Compound & Case & Theory & Remark & C_Q(¹¹⁵In) [MHz] \\
\hline
amorphous InGaZnO4 of low density (5.53 g/cm³) & In atom (bonded to 5 O; 3.96 Å from the defect) at an O vacancy holding two H (charge 0; as two H on metals; the missing O was bonded to 4 In; nearest metals In at 2.1 Å, In at 2.3 Å, In at 2.3 Å, In at 2.5 Å and Zn at 3.5 Å) & HSE06 on r2SCAN geometries & such values missed their lab check, which had only other elements; a learned potential made the glass; the structure isn't a minimum in HSE06 & -169 \\